## KAgSO4 in P31c
r2SCAN shifted to the HSE06 gap results
refractive index at long wavelengths: 1.60
electronic permittivity: 2.56
refractive index at 589 nm: 1.61
birefringence at long wavelengths: 0.011
birefringence at 589 nm: 0.012
Abbe number: 60

## ZnInGaSeS3 in P1
r2SCAN shifted to the HSE06 gap results
refractive index at long wavelengths: 2.38
electronic permittivity: 5.67
refractive index at 589 nm: 2.52
birefringence at long wavelengths: 0.022
birefringence at 589 nm: 0.027
Abbe number: 12

## Na5SnP3 in P21/c
r2SCAN shifted to the HSE06 gap results
refractive index at long wavelengths: 2.70
electronic permittivity: 7.26
refractive index at 589 nm: 3.39
birefringence at long wavelengths: 0.090
birefringence at 589 nm: 0.174
onset of direct absorption at 1 per μm: 1.86 eV

## Li2SnN2 in P-3m1
r2SCAN shifted to the HSE06 gap results
refractive index at long wavelengths: 2.34
electronic permittivity: 5.46
refractive index at 589 nm: 2.43
birefringence at long wavelengths: 0.106
birefringence at 589 nm: 0.117
Abbe number: 20

## CsRb3P2O7 in C2/m
r2SCAN shifted to the HSE06 gap results
refractive index at long wavelengths: 1.58
electronic permittivity: 2.51
refractive index at 589 nm: 1.60
birefringence at long wavelengths: 0.005
birefringence at 589 nm: 0.005
Abbe number: 73

## Ba2V3O8(OH) in P21/m
r2SCAN+U shifted to the HSE06 gap results
refractive index at long wavelengths: 1.96
electronic permittivity: 3.85
refractive index at 589 nm: 2.01
birefringence at long wavelengths: 0.081
birefringence at 589 nm: 0.089
Abbe number: 30

## BaGaAs in P3m1
r2SCAN+rVV10 shifted to the HSE06 gap results
refractive index at long wavelengths: 4.19
electronic permittivity: 17.5
refractive index at 589 nm: 3.70
birefringence at long wavelengths: 0.583
birefringence at 589 nm: 0.229
onset of direct absorption at 1 per μm: 0.96 eV

## AmAtF in P4/nmm
r2SCAN+rVV10 shifted to the HSE06 gap results
refractive index at long wavelengths: 2.22
electronic permittivity: 4.95
refractive index at 589 nm: 2.39
birefringence at long wavelengths: 0.109
birefringence at 589 nm: 0.134
onset of direct absorption at 1 per μm: 2.58 eV

## ZrBr2Cl2 in P2/c
r2SCAN+rVV10 shifted to the HSE06 gap results
refractive index at long wavelengths: 1.98
electronic permittivity: 3.93
refractive index at 589 nm: 2.05
birefringence at long wavelengths: 0.061
birefringence at 589 nm: 0.073
Abbe number: 19

## Cs3PdF6 in P4/mnc
r2SCAN shifted to the HSE06 gap results
refractive index at long wavelengths: 1.58
electronic permittivity: 2.51
refractive index at 589 nm: 1.61
birefringence at long wavelengths: 0.000
birefringence at 589 nm: 0.010
Abbe number: 32

## SrHgCd2F8 in Pmmm
r2SCAN shifted to the HSE06 gap results
refractive index at long wavelengths: 1.60
electronic permittivity: 2.56
refractive index at 589 nm: 1.62
birefringence at long wavelengths: 0.004
birefringence at 589 nm: 0.005
Abbe number: 54

## Na3YSc2Te6 in C2/m
r2SCAN+rVV10 shifted to the HSE06 gap results
refractive index at long wavelengths: 2.69
electronic permittivity: 7.23
refractive index at 589 nm: 3.15
birefringence at long wavelengths: 0.228
birefringence at 589 nm: 0.511
onset of direct absorption at 1 per μm: 2.32 eV

## NH4V3O7 in P-1
r2SCAN+U+rVV10 shifted to the HSE06 gap results
refractive index at long wavelengths: 2.21
electronic permittivity: 4.89
refractive index at 589 nm: 2.47
birefringence at long wavelengths: 0.272
birefringence at 589 nm: 0.625
onset of direct absorption at 1 per μm: 2.25 eV

## TaHPo2 in R3m
r2SCAN shifted to the HSE06 gap + spin-orbit coupling results
refractive index at long wavelengths: 3.85
electronic permittivity: 14.8
refractive index at 589 nm: 4.77
birefringence at long wavelengths: 0.429
birefringence at 589 nm: 1.402
onset of direct absorption at 1 per μm: 1.45 eV

## Sr4GeTeBr2 in P2/m
r2SCAN+rVV10 shifted to the HSE06 gap results
refractive index at long wavelengths: 2.74
electronic permittivity: 7.50
refractive index at 589 nm: 2.51
birefringence at long wavelengths: 0.245
birefringence at 589 nm: 0.304
onset of direct absorption at 1 per μm: 0.57 eV

## CaGeWO6 in P-31c
r2SCAN shifted to the HSE06 gap results
refractive index at long wavelengths: 2.03
electronic permittivity: 4.10
refractive index at 589 nm: 2.08
birefringence at long wavelengths: 0.127
birefringence at 589 nm: 0.141
Abbe number: 25

## laurionite-type Pb(OH)Br
r2SCAN shifted to the HSE06 gap + spin-orbit coupling results
refractive index at long wavelengths: 2.15
electronic permittivity: 4.63
refractive index at 589 nm: 2.26
birefringence at long wavelengths: 0.082
birefringence at 589 nm: 0.105
Abbe number: 14

## Na2UO4 in Pbam
r2SCAN shifted to the HSE06 gap results
refractive index at long wavelengths: 1.88
electronic permittivity: 3.55
refractive index at 589 nm: 1.93
birefringence at long wavelengths: 0.203
birefringence at 589 nm: 0.230
Abbe number: 28

## Ba3VS5 in Pnma
r2SCAN+rVV10 shifted to the HSE06 gap results
refractive index at long wavelengths: 2.30
electronic permittivity: 5.31
refractive index at 589 nm: 2.46
birefringence at long wavelengths: 0.037
birefringence at 589 nm: 0.062
onset of direct absorption at 1 per μm: 1.97 eV

## KPuTe4 in P4/nbm
r2SCAN+rVV10 shifted to the HSE06 gap results
refractive index at long wavelengths: 3.12
electronic permittivity: 9.74
refractive index at 589 nm: 3.63
birefringence at long wavelengths: 0.991
birefringence at 589 nm: 1.513
onset of direct absorption at 1 per μm: 1.24 eV

## K3GaSe3 in P21/c
r2SCAN+rVV10 shifted to the HSE06 gap results
refractive index at long wavelengths: 2.04
electronic permittivity: 4.17
refractive index at 589 nm: 2.14
birefringence at long wavelengths: 0.041
birefringence at 589 nm: 0.050
Abbe number: 14

## C5H5AgO4 in P21
r2SCAN+rVV10 shifted to the HSE06 gap results
refractive index at long wavelengths: 1.68
electronic permittivity: 2.84
refractive index at 589 nm: 1.71
birefringence at long wavelengths: 0.098
birefringence at 589 nm: 0.108
Abbe number: 44

## KAcCr2O8 in P-3m1
r2SCAN shifted to the HSE06 gap results
refractive index at long wavelengths: 1.86
electronic permittivity: 3.47
refractive index at 589 nm: 1.93
birefringence at long wavelengths: 0.047
birefringence at 589 nm: 0.044
Abbe number: 17

## K2Ca3Br8 in C2/m
r2SCAN+rVV10 shifted to the HSE06 gap results
refractive index at long wavelengths: 1.67
electronic permittivity: 2.80
refractive index at 589 nm: 1.70
birefringence at long wavelengths: 0.007
birefringence at 589 nm: 0.008
Abbe number: 36

## ScAlCl6 in C2
r2SCAN+rVV10 shifted to the HSE06 gap results
refractive index at long wavelengths: 1.81
electronic permittivity: 3.26
refractive index at 589 nm: 1.84
birefringence at long wavelengths: 0.047
birefringence at 589 nm: 0.053
Abbe number: 36

## LiAuGa2S4 in I-4
r2SCAN shifted to the HSE06 gap results
refractive index at long wavelengths: 2.43
electronic permittivity: 5.92
refractive index at 589 nm: 2.60
birefringence at long wavelengths: 0.047
birefringence at 589 nm: 0.057
onset of direct absorption at 1 per μm: 2.60 eV

## LiPbP3O9 in P-1
r2SCAN shifted to the HSE06 gap + spin-orbit coupling results
refractive index at long wavelengths: 1.72
electronic permittivity: 2.95
refractive index at 589 nm: 1.74
birefringence at long wavelengths: 0.043
birefringence at 589 nm: 0.045
Abbe number: 46

## NaZnAs in P4/nmm
r2SCAN shifted to the HSE06 gap results
refractive index at long wavelengths: 3.06
electronic permittivity: 9.36
refractive index at 589 nm: 3.58
birefringence at long wavelengths: 0.203
birefringence at 589 nm: 0.263
onset of direct absorption at 1 per μm: 1.39 eV

## Mg2VO3(PO4) in Cm
r2SCAN shifted to the HSE06 gap results
refractive index at long wavelengths: 1.84
electronic permittivity: 3.40
refractive index at 589 nm: 1.89
birefringence at long wavelengths: 0.057
birefringence at 589 nm: 0.059
Abbe number: 27

## RbB5O6(OH)4·2H2O in Aea2
r2SCAN+rVV10 shifted to the HSE06 gap results
refractive index at long wavelengths: 1.46
electronic permittivity: 2.14
refractive index at 589 nm: 1.47
birefringence at long wavelengths: 0.045
birefringence at 589 nm: 0.047
Abbe number: 87

## Na2Ni(NH3)2(NH2)4 in I4/m
r2SCAN+rVV10 shifted to the HSE06 gap results
refractive index at long wavelengths: 1.63
electronic permittivity: 2.67
refractive index at 589 nm: 1.66
birefringence at long wavelengths: 0.027
birefringence at 589 nm: 0.026
Abbe number: 29

## Ba2CdAsP in Cmc21
r2SCAN+rVV10 shifted to the HSE06 gap results
refractive index at long wavelengths: 2.99
electronic permittivity: 8.96
refractive index at 589 nm: 3.64
birefringence at long wavelengths: 0.006
birefringence at 589 nm: 0.259
onset of direct absorption at 1 per μm: 1.49 eV